With PBE, we obtain for KLaTi2O6 (I-42m) a ΔEf of -2.99 eV per atom.
With PBE+U, we obtain for Sr2FeBiO6 (strontium iron bismuth oxide) (I4/mmm) a ΔEf of -2.23 eV per atom.